Simulation summary

| formula | symmetry | method | result |
|---|---|---|---|
| SrAg8Zn4 | #139 | r²SCAN | Vzz(Sr) 0.91 ×10²¹ V/m²; ηQ(Sr) 0.00; magnitude of CQ(Sr) 6.71 MHz; highest NQR transition frequency for Sr 1.12 MHz; Vzz(Zn) -2.16 ×10²¹ V/m²; ηQ(Zn) 0.61 |
| InTiTe2 | #160 | r2SCAN+rVV10 | Vzz(In) -1.43 ×10²¹ V/m²; ηQ(In) 0.00; magnitude of CQ(In) 26.7 MHz; highest NQR transition frequency for In 4.44 MHz; Vzz(Ti) -1.92 ×10²¹ V/m²; ηQ(Ti) 0.00 |